Simulation summary

crystal & case & method & remark & core-level W 4f7/2 binding energy (from the Fermi level, calibrated to one measured line) [eV] & core-level W 4f7/2 binding-energy shift (relative to the substrate's own line) [eV] \\
\hline
pristine W(110) & surface W atom (bonded to 10 W, and to O and C of the adsorbate; 0.1 Å above the adsorbate-free surface's top heavy atom; one of 2 alike) beside intact adsorbed tricarbonyl(1,3-cyclohexadiene)ruthenium, coverage 0.88 per nm² & PBEsol ΔSCF on r²SCAN+rVV10 geometries & its lab check passed, but had no case like this; partly dissociated, with a bond stretched by over 18% & 31.57 & 0.18 \\